Within PBE0-D3(BJ)//ωB97X-D3(BJ), F⁻ production by DEA to gas-phase SnF4(AsH3) with SnF3(AsH3) as the neutral fragment (remark: not checked against measurements) is found to have a thermodynamic energy threshold E_thr at 0 K of 1.25 eV.
Within r2SCAN, cubic Ir (Fm-3m, cubic) (pure shear stress on the (110) plane in the [001] direction) (remark: not checked against measurements; in r2SCAN an instability sets in before the peak) is found to have an engineering shear strain γm corresponding to the stress maximum of 24.5 %.